Calculated properties

* vanadium boride (V3B4) (Immm), (101)-oriented single crystal, current in the (101) plane at 90° to [010], completely diffuse boundary scattering at the surfaces: r²SCAN + a Boltzmann size-effect model (remark: not checked against measurements; its bulk resistivity comes from a calculation that missed its lab check) square-wire resistivity at 295 K (5 nm wide) 30.0 μΩ cm, square-wire resistivity at 295 K (10 nm wide) 19.9 μΩ cm, square-wire resistivity at 295 K (20 nm wide) 15.0 μΩ cm
* CrB-type ScSi (Cmcm), (101) top surface, current in that plane and perpendicular to [10-1], single crystal with fully diffuse surfaces: r²SCAN + a Boltzmann size-effect model (remark: not checked against measurements; its bulk resistivity comes from a calculation that missed its lab check) square-wire resistivity at 295 K (5 nm wide) 115 μΩ cm, square-wire resistivity at 295 K (10 nm wide) 70.3 μΩ cm, square-wire resistivity at 295 K (20 nm wide) 48.7 μΩ cm
* CrB-type NbB (Cmcm), (100)-oriented single crystal, current in the (100) plane at 90° to [001], completely diffuse boundary scattering at the surfaces: r²SCAN + a Boltzmann size-effect model (remark: not checked against measurements; its bulk resistivity comes from a calculation that missed its lab check) square-wire resistivity at 295 K (5 nm wide) 32.0 μΩ cm, square-wire resistivity at 295 K (10 nm wide) 20.5 μΩ cm, square-wire resistivity at 295 K (20 nm wide) 14.6 μΩ cm
* cuprostibite (Cu2Sb), (111)-oriented single crystal, current in the (111) plane at 90° to [1-10], completely diffuse boundary scattering at the surfaces: r²SCAN + a Boltzmann size-effect model (remark: not checked against measurements; its bulk resistivity comes from a calculation that missed its lab check) square-wire resistivity at 295 K (5 nm wide) 39.9 μΩ cm, square-wire resistivity at 295 K (10 nm wide) 25.1 μΩ cm, square-wire resistivity at 295 K (20 nm wide) 17.6 μΩ cm